At the r²SCAN level, ordered Ge0.5Si2.5N4 in I-4 (+1.5% biaxial strain in the (100) plane) (remark: doubtful) shows an orientationally averaged effective hole mass (harmonic average) of 1.373 mₑ.